Task: estimate the HSE06 hybrid DFT result for Al5P2AsSb2 in No. 160.
Answer: theoretical smallest direct gap 1.166 eV and hole mass (harmonic mean over directions) 0.292 m_e

Q: What does optB86b-vdW give for Hf3CN2 in No. 71?
A: The theoretical band gap is 0.0 eV.

Q: What does PET-OMAD-S (machine-learned potential) give for Cs2HgGeSe4 in I-42m?
A: The elastic constant C44 is 6.47 GPa, the highest zone-centre vibration of the computed cell is 258.4 cm⁻¹, the Poisson's ratio (Hill average) is 0.299, the longitudinal speed of sound in a polycrystal is 2.376 km/s, the transverse speed of sound in a polycrystal is 1.272 km/s and the elastic Debye temperature is 134.1 K.

Task: estimate the DD-r²SCANH result for scheelite zirconium germanate (+1.5% biaxial strain in the (001) plane).
Answer: theoretical band gap 6.4 eV

Task: estimate the r2SCAN meta-GGA result for Hf3Ge3N8 in No. 166 (+3% biaxial strain in the (11-20) plane, other dimensions held).
Answer: energy relative to the unstrained cell 31.62 meV/atom and mean in-plane stress, positive in tension 13.47 GPa

Q: What does r²SCAN-L give for L12 TiPd3 in Pm-3m?
A: The theoretical band gap is 0.0 eV.

Task: estimate the PET-OMat-S (machine-learned potential) result for Al2SnTe in I-42d.
Answer: bulk modulus 39 GPa

Task: estimate the Stillinger-Weber (force field) result for Zn8SeTe7 in P3m1 (remark: without LO-TO splitting).
Answer: highest zone-center phonon frequency 303 cm-1